First-principles data

Crystal	Symmetry	System	Functional	Remark	Result	experiment
Ta3AgAu	I4mm	-	r2SCAN+SOC	-	volume 17 Å³ per atom	-
BaPbHgO$_{2}$Br$_{2}$	Cm	-	r2SCAN+rVV10	-	theoretical widest gap near the Fermi level 3.112 eV; theoretical gap between filled and empty levels 3.112 eV	-
V$_{9}$Zn$_{2}$Si$_{16}$	C2	middle dopant pair	HSE06	doubtful: it includes the strain energy of another functional's geometry	interaction energy of the pair (negative for attraction) 0.097 eV	-
MgSc$_{3}$N	P1	-	OFR2	-	density of states within about 0.4 eV of the Fermi level 0.930 states/eV per atom	-
In$_{4}$NP$_{3}$	R3m	-	HSE06	-	theoretical gap between filled and empty levels 0.000 eV	-
Fe$_{4}$Zn$_{3}$	-	thin film exposing the (001) face, ~10 Å thick ({100} of the parent cubic lattice), outermost Zn replaced by In	PBEsol	-	mean distance to the nearest neighbour 2.499 Å; height between the outermost atoms 8.961 Å; distance from a replaced site to the nearest atom of the rest of the film 2.730 Å	-
Ba$_{2}$YHfO$_{6}$	Fm$\bar{3}$m	Mo replacing Hf, 1 out of 4	HSE12	-	density of states within about 0.4 eV of the Fermi level 0.157 states/eV per atom; spin polarisation near the Fermi level -90.41 %; net spin moment of the cell 2 μB; largest spin moment on one atom 0.157 μB	-
SrMgGa	Pnma	-	HSE06	-	density of states within about 0.4 eV of the Fermi level 0.527 states/eV per atom	-
D019 Ti$_{3}$Sn	P6$_{3}$/mmc	Ag replacing Sn, 25% Ag-doped	PBEsol	doubtful: the average over energy may be far from the value at the Fermi level itself, and can even change the other way	density of states within about 0.4 eV of the Fermi level 1.217 states/eV per atom	-
ScGaAl$_{2}$O$_{6}$(10$\bar{1}$0)	P$\bar{3}$m1	film 10.9 angstroms in thickness	vdW-DF2	-	ionization potential 6.3 eV	-
YRh$_{4}$Ge$_{2}$	P4$_{2}$/mnm	-	PET-OMAD-S (machine-learned potential)	-	lowest optical phonon at the zone centre (negative if imaginary) 82.31 cm⁻¹	-
MnAl	Pm-3m	Sn substituting for Mn, 1 in 16	PBEsol	-	density of states within about 0.4 eV of the Fermi level 0.961 states/eV per atom; spin polarisation near the Fermi level -65.92 %; largest spin moment on one atom 2.559 μB	-
rhombohedral BiAlO$_{3}$	R3c	Ga replacing Al, 1 out of 8	HSE06	-	theoretical widest gap near the Fermi level 4.248 eV; theoretical gap between filled and empty levels 4.248 eV	-
Cu3AsS4	P-43m	W substituting for As, 1 in 4	HSE06	-	substitution energy -0.7 eV	-
ScCo$_{2}$BSi(100)	I4mm	film 5.4 angstroms in thickness	r2SCAN	-	mean distance to the nearest neighbour 2.139 Å; distance between the film's outermost nuclei 3.976 Å; shortest distance between two atoms 1.929 Å	-
Zr$_{3}$IrGa$_{5}$	P$\bar{6}$2m	-	HSE06	-	density of states within about 0.2 eV of the Fermi level 0.286 states/eV per atom	-
Ge$_{2}$SnCl$_{8}$	C2/m	-	r2SCAN+rVV10	doubtful	mean electron mass 0.83 electron masses	-
Mg$_{4}$Rh$_{7}$As$_{6}$	Im$\bar{3}$m	neutral Mg on the As site, supercell size: 34 atoms	r2SCAN	-	mean outward shift of the defect site's first shell of neighbours 0.073 Å; largest shift of a host atom 0.234 Å	-
TaMo$_{5}$(11$\bar{2}$0)	P$\bar{3}$m1	film 6.7 angstroms in thickness	r2SCAN+SOC	-	work function 4.7 eV	-
InGaSe$_{3}$	P2$_{1}$/m	isolated sheet, 4L	rVV10	-	electron affinity 5.1 eV	-
TiFe$_{2}$Al	P4/mmm	-	PBEsol	-	density of states within about 0.4 eV of the Fermi level 0.970 states/eV per atom; spin polarisation near the Fermi level -37.68 %; largest spin moment on one atom 0.440 μB	-
GdCd$_{3}$(0001)	P6$_{3}$/mmc	film 7.4 angstroms in thickness	HSE06	-	net moment 1.8 μB per atom	-
Ta2NbWC4	P4mm	-	PET-OMAD-S (machine-learned potential)	-	energy of formation -0.4 eV per atom	-
AuAg$_{8}$In$_{3}$	P3m1	Li replacing Ag (site 7 of 8), 1 out of 32	r2SCAN	-	lattice constant a 3.049 Å; lattice constant c 28.06 Å; mean distance from the doped site to its 12 nearest neighbours 2.976 Å; change in volume per atom -0.128 %	-
CuNiCo6Al4	I4/mmm	-	HSE06	doubtful: the cell isn't fully relaxed	volume 12 Å³ per atom	-
Ta5W4Al	P4/mmm	(101) surface, 9.6 Å film	r2SCAN	-	density of states within about 0.2 eV of the Fermi level 0.680 states/eV per atom	-
delafossite YCuO$_{2}$	R$\bar{3}$m	-	SOGGA11-X	-	theoretical widest gap near the Fermi level 6.137 eV; theoretical gap between filled and empty levels 6.137 eV	YCuO2 (phase not stated): optical gap = 3.5 eV
Ca2ZrSnS6	P21/c	(010) surface, 3.5 Å film	PET-OMAD-S (machine-learned potential)	-	surface energy 0.7 J/m²	-
Pb$_{6}$Se$_{5}$	C2/m	-	PBEsol	-	density of states within about 0.4 eV of the Fermi level 0.234 states/eV per atom; shear modulus (Hill average) 16.66 GPa; Young's modulus (Hill average) 43.61 GPa; Poisson's ratio (Hill average) 0.309; longitudinal speed of sound in a polycrystal 2.673 km/s; transverse speed of sound in a polycrystal 1.406 km/s	-
FeCo3Ni2	C2/m	(110) surface, 9.6 Å film	r2SCAN	-	work function 4.5 eV	-
Mg$_{2}$Y$_{3}$Sc	P4/mmm	-	r2SCAN	-	theoretical band gap 0.0 eV	-
Cs$_{2}$NiAs$_{2}$	C2/c	P replacing As, 1 out of 12	r2SCAN+rVV10	-	theoretical widest gap near the Fermi level 0.552 eV; theoretical gap between filled and empty levels 0.552 eV	-